Simulation summary

When gas-phase dissociative attachment (e + Co(CO)(NO)(N2) → CO + Co(NO)(N2)⁻) is calculated with PBE0-D3(BJ)//ωB97X-D3(BJ) (remark: not checked against measurements), the thermochemical threshold energy at 0 K is 0.19 eV.